DFT (LDA) run on SnTiNb2S8 (space group Cm), sheet, 1 layer finished: DOS within ~0.2 eV of EF = 0.441 states/eV per atom
MS0 run on BiIrY(10-10) (space group P-62m), 13.1 Å film finished: DOS within ~0.2 eV of EF = 0.549 states/eV per atom
GAM run on AsNi3S, (010) thin film, about 13 Å thick (on the ordered crystal's own axes), with Se for the outermost S finished: DOS within ~0.2 eV of EF = 0.734 states/eV per atom
OFR2 run on PtZn3(100) (space group Pmmn), 6.5 Å film finished: DOS within ~0.2 eV of EF = 0.363 states/eV per atom